Calculated properties

EV93 run on Fr3IrF6 [Fm-3m], neutral Ir interstitial, 30-atom cell finished: net spin moment of the cell = 0.993 μB
PBEsol run on HfPd2Au6, slab model of the (100) surface, ca. 12 Å thick, in the ordered crystal's own setting, outermost Au sites occupied by Ag finished: work function = 4.4 eV
r²SCAN run on trigonal Y3PBi2 [P-3m1], neutral v_{P} defect, 24-atom simulation cell finished: density of states within about 0.4 eV of the Fermi level = 0.275 states/eV per atom
r²SCAN run on ZB InP, Se_{In} defect, site fraction 1/16 finished: net spin moment of the cell = 1 μB, largest spin moment on one atom = 0.232 μB
PBEsol run on (001)-oriented orthorhombic YScIr surface [Pnma], 12.8 Å thin film finished: surface energy = 1.2 J/m²
SCAN+rVV10 run on luzonite Cu3AsS4, Na_{As} defect, site fraction 1/4 (remark: doubtful: it includes the strain energy of another functional's geometry) finished: substitution energy = 0.2 eV
HSE06 run on (100)-oriented tetragonal BaAgGa3 surface [I4mm], 9.0 Å thin film (remark: doubtful) finished: density of states within about 0.2 eV of the Fermi level = 0.521 states/eV per atom
r²SCAN run on tetragonal AuCu2SiS4 [I-42m] (remark: doubtful: the average over energy may be far from the value at the Fermi level itself, and can even change the other way) finished: density of states within about 0.4 eV of the Fermi level = 0.503 states/eV per atom